DFT results

At the optB88-vdW//r2SCAN+rVV10 level, butanethiol adsorbed on β-Si3N4(0001) covered with Cl (6.0 nm⁻²) and NH (6.0 nm⁻²) (1.50 nm² of surface per supercell) (remark: not checked against measurements) shows a molecular adsorption energy (negative if bound) of -0.49 eV. At the optB88-vdW//r2SCAN+rVV10 level, hexafluoroacetylacetone (enol) adsorbed on methylated amorphous SiO2 as a model for SiOCH, with 2.8 Si–CH3 nm⁻² and 1.4 OH nm⁻² (1.45 nm² of surface per supercell) (remark: not checked against measurements; one patch of a glass that a learned potential made; the slab may have a lower form) shows a molecular adsorption energy (negative if bound) of -1.03 eV. According to rev-vdW-DF2//r2SCAN+rVV10, bis(tert-butylimido)bis(dimethylamido)molybdenum adsorbed on a full inhibitor layer of (dimethylamino)trimethylsilane (bound by SiMe3(NMe2) → SiC5H14N* + ½ H2; 2.0 per nm²) on bare W(110) (1.48 nm² cell) (remark: not checked against measurements; its electronic state is in doubt) has a molecular adsorption energy (negative if bound) of -0.60 eV. At the rev-vdW-DF2//r2SCAN+rVV10 level, Mo(CO)6 adsorbed on a full inhibitor layer of 1,2,4-triazole (bound by triazole + OH* → C2H2N3* + H2O; 2.7 per nm²) on a-Al2O3 with a surface OH coverage of 7.2 per nm² (1.11 nm² of surface per supercell) (remark: not checked against measurements; one patch of a glass that a learned potential made; the slab has a lower form) shows a molecular adsorption energy (negative if bound) of -0.64 eV. At the rev-vdW-DF2//r2SCAN+rVV10 level, HfI4 adsorbed on a full inhibitor layer of 3-hexyne (bound by hexyne → C6H9* + ½ H2; 3.2 per nm²) on clean ruthenium (0001) surface (1.57 nm² of surface per supercell) (remark: not checked against measurements) shows a molecular adsorption energy (negative if bound) of -0.51 eV.